Calculated properties

Q: What does LDA give for VB3 [C2/m, monoclinic]?
A: The ΔHf is -0.6 eV/atom.

Q: What does PET-OMAD-S (machine-learned potential) give for MgYAg2 [Fm-3m, cubic]?
A: The G_VRH is 21.64 GPa, the VRH-averaged elastic modulus E is 58.82 GPa, the elastic constant C11 is 91.71 GPa, the elastic constant C12 is 58.63 GPa, the elastic constant C44 is 25.90 GPa and the Hill-averaged Poisson ratio is 0.359.

Task: estimate the PET-OMat-S (machine-learned potential) result for LiSnP [P6_3mc, hexagonal].
Answer: ΔHf -0.1 eV/atom

Task: estimate the LDA result for In3Al3P2Sb4 [P3m1] (at 6 GPa).
Answer: theoretical energy gap 0.0 eV